DFT results

W(110), with half a layer of O in threefold hollows (2×1), surface W atom (bonded to H, 2 O and 10 W; 1.1 Å below the adsorbate-free surface's top heavy atom) beside the adsorbed product of the step NH3 → NH2* + H* (NH3 dissociates at a bond to H), coverage 0.88 per nm²; PBEsol ΔSCF on r2SCAN+rVV10 geometries (remark: its lab check passed, but had no case like this; the product may have lower forms); binding energy of the W 4f7/2 photoemission line (zero at the Fermi level, calibrated using one measured line): 31.76 eV; XPS chemical shift of W 4f7/2 from the substrate component: 0.37 eV